DFT results

r²SCAN+rVV10 gives Y6GeAs2Te3 (No. 12) a Te 5p projected DOS at the Fermi level (states/eV per Te atom) of 0.073.
r²SCAN+rVV10 predicts that C16H13N3O5 (No. 4) has a first-neighbor distance r(C–H) of 1.07 Å, a dNN(C–C) of 1.20 Å, a first-neighbor distance r(C–O) of 1.22 Å, a first-neighbor distance r(O–N) of 1.23 Å and a first-neighbor distance r(C–N) of 1.33 Å.
r²SCAN+U predicts that FeRhSbO6 (No. 163) has a local magnetic moment on Rh of 0.45 μB.
DFT-r2SCAN gives Zr2Ti5Ni2Zn (P4/mbm) an interband part of Im ε(ω) at a photon energy of 3 eV of 14 and an interband part of Im ε(ω) at a photon energy of 5 eV of 7.1.
DFT-r2SCAN predicts that Sr2Pd2In (Immm) has a Sr 4d projected DOS at the Fermi level (states/eV per Sr atom) of 0.35, a Pd 4d projected DOS at the Fermi level (states/eV per Pd atom) of 0.20, an In 5s projected DOS at the Fermi level (states/eV per In atom) of 0.037 and an In 5p projected DOS at the Fermi level (states/eV per In atom) of 0.84.
r²SCAN+U gives Ba2CrWO6 (I4/mmm) a ΔE to next VB (same spin) of 1.07 eV.
DFT-r2SCAN predicts that SrRh3Si2 (No. 74) has an elastic stiffness constant C44 of 93.7 GPa, an elastic stiffness constant C55 of 81.9 GPa and an elastic stiffness constant C66 of 73.8 GPa.
DFT-r2SCAN predicts that matlockite-type samarium oxychloride has an energy spacing of the two uppermost valence bands of 0.00 eV.
DFT-r2SCAN predicts that BaAuAl2Sn (No. 107) has a per-atom electron population of the occupied Sn(5s) states of 1.4, a normalized first moment of the occupied Sn 5s projected density of states about EF of -7.39 eV, a per-atom electron population of the occupied Sn(5p) states of 3.2 and a normalized first moment of the occupied Sn 5p projected density of states about EF of -2.63 eV.
DFT-r2SCAN gives Y8Rh3Pt2 (No. 65) a product of resistivity and electron mean free path along the least favourable axis of 21.6 ×10⁻¹⁶ Ω m².
r²SCAN+rVV10 gives SrLaCu2Sb2 (No. 164) an interband part of Im ε(ω) at a photon energy of 0.5 eV of 8.3, an interband part of Im ε(ω) at a photon energy of 0.75 eV of 5.7, an interband part of Im ε(ω) at a photon energy of 1 eV of 5.6, an interband part of Im ε(ω) at a photon energy of 1.25 eV of 2.3, an interband part of Im ε(ω) at a photon energy of 1.5 eV of 8.3 and an interband part of Im ε(ω) at a photon energy of 2 eV of 16.
DFT-r2SCAN predicts that SrCu2As2 (No. 129) has a first-neighbor distance r(Cu–As) of 2.45 Å and a first-neighbor distance r(Sr–As) of 3.25 Å.
DFT-r2SCAN predicts that Ir3Ga2Al (P4/mmm) (remark: metallic, and in good metals electrons carry most of the heat) has an electronic part of the thermal conductivity at 300 K derived from the electrical resistivity via the W–F law of 64 W/m-K, a B/G of 2.98, a longitudinal acoustic velocity of 4.90 km s⁻¹, a transverse acoustic velocity of 2.36 km s⁻¹, a vm of 2.65 km s⁻¹, a Debye temp. of 330 K and a minimum lattice contribution to the thermal conductivity of 0.93 W/m-K.
DFT-r2SCAN predicts that CrMnB (No. 12) has a modulus of elasticity in shear of 173 GPa, an elastic modulus (E) of 390 GPa, a negative ratio of transverse to axial strain of 0.13, a mass density of 6.88 g/cm³, a bulk modulus −V(∂P/∂V) of 174 GPa and a universal anisotropy index (5G_V/GR + KV/KR − 6) of 0.19.
DFT-r2SCAN gives BaMgAgZn2 (No. 44) an unscreened Drude plasma frequency ħω_p of 4.97 eV, a minimum unscreened plasma energy over polarizations of 4.44 eV, a lowest bulk plasmon energy of 9.24 eV, a negative of the ratio of the real to the imaginary part of the permittivity at 633 nm of 1.4, a percentage of solar radiation absorbed by an opaque slab of 28 % and a VLT (10 nm film) of 40 %.
r²SCAN + spin-orbit coupling gives C4H10TeS2Br4 (No. 1) a spin splitting of the valence band of 68 meV, a spin splitting of the conduction band of 74 meV and a SOC-induced spin-splitting parameter α (conduction band) of 0.34 eV Å.